DFT results

1. Cd3ZnSSe3 (Pm, monoclinic), Zn_Cd⁰ center (site 3 of 3), 32-atom simulation cell: hybrid DFT (HSE06) average outward displacement of the defect's nearest neighbors -0.149 Å, maximum displacement of a host atom from its unrelaxed position 0.156 Å
2. copper iron sulfide (CuFe2S3) (Pnma, orthorhombic), V_Cu⁰ center, 24-atom simulation cell: DFT (PBEsol) average outward displacement of the defect's nearest neighbors -0.074 Å, maximum displacement of a host atom from its unrelaxed position 0.112 Å
3. GaGeSb (P-3m1, trigonal), Sb_Ge⁰ center, 24-atom simulation cell: DFT (PBEsol) average outward displacement of the defect's nearest neighbors 0.155 Å, maximum displacement of a host atom from its unrelaxed position 0.163 Å
4. calcium yttrium aluminum oxide (CaY2AlO) (P4/mmm, tetragonal), V_Ca⁰ center, 30-atom simulation cell: DFT (r2SCAN) average outward displacement of the defect's nearest neighbors 0.029 Å, maximum displacement of a host atom from its unrelaxed position 0.274 Å